Q: What does hybrid DFT (HSE06) give for Ti on Hf's site next to Zr on Hf's site in HfO2 [Pca21] (charge +1, spin 1/2, about C1 symmetry, nucleus: Hf with 7 O at 2.09 to 2.23 Å, 2.14 Å from the atom with the most spin) (remark: a lower, rearranged state exists; the electron may be partly the host's own)?
A: The integrated spin magnetization in the atom's Voronoi volume is -0.008 electrons, the p-orbital spin population in the atom's PAW sphere is -0.001 electrons and the integrated d spin density inside the atomic PAW sphere is -0.008 electrons.

Task: estimate the HSE06 ΔSCF on r2SCAN+rVV10 geometries result for a C atom (in a molecule with no bond to the surface; bonded to 3 H and N; one of 4 alike) of intact adsorbed Mo(NtBu)2(NMe2)2 on α-cristobalite SiO2(101) with 4.9 single silanols per nm² (coverage 0.61 per nm²) (remark: not checked against measurements).
Answer: C 1s CLS relative to C bonded to 3 H and one N in free bis(tert-butylimido)bis(dimethylamido)molybdenum 0.49 eV

Q: What does harmonic transition-state theory on rev-vdW-DF2 give for the reaction Ru(CH2CHCH2)2(cod)* → Ru(CH2CHCH2)(CH2CCH2)(cod)* + H* on Ru(0001) precovered with 1.9 CH2CHCH2 per nm² (1.59 nm² cell, cod: 1,5-cyclooctadiene) (remark: this method missed its lab check on clean surfaces' barriers; may be too fast, as any rise to the separated fragments isn't counted)?
A: The log₁₀ of the forward rate constant k_f (s⁻¹) at 200 °C is 7.1, the log₁₀ of the forward rate constant k_f (s⁻¹) at 300 °C is 8.2 and the log₁₀ of the forward rate constant k_f (s⁻¹) at 400 °C is 9.0.

Task: estimate the LAK on r2SCAN geometries result for an O atom (bonded to 3 Ga at 1.78 to 2.00 Å) in non-crystalline Ga2O3 (defect-free, quenched sample 8) (remark: such values missed their lab check; a learned potential made the glass; the sign means little, as η is near 1).
Answer: C_Q(¹⁷O) 4.63 MHz

Task: estimate the PBEsol on HSE06 geometries result for Ir_{i} in alpha-aluminium oxide (charge 0, spin 1/2, about C1 symmetry, nucleus: Al with 5 O at 1.80 to 2.02 Å, 2.4 Å from the atom with the most spin) (remark: this charge is never the stable one; the isotropic part lacks core polarization).
Answer: isotropic ²⁷Al HFCC -16.8 MHz and ²⁷Al anisotropic hyperfine constant b (A∥ = a + 2b) -0.40 MHz